First-principles data

The (H_i + O_i) complex in baddeleyite (ZrO2) (charge 0, spin 1/2, about C1 symmetry, nucleus: Zr with 7 O at 2.04 to 2.30 Å, 2.22 Å from the atom with the most spin) was studied in r2SCAN on HSE06 geometries (remark: this charge is never the stable one), where its quadrupole interaction constant eQV_zz/h for zirconium-91 equals -35.0 MHz and its spin density integrated over the atom's Voronoi cell equals -0.011 electrons.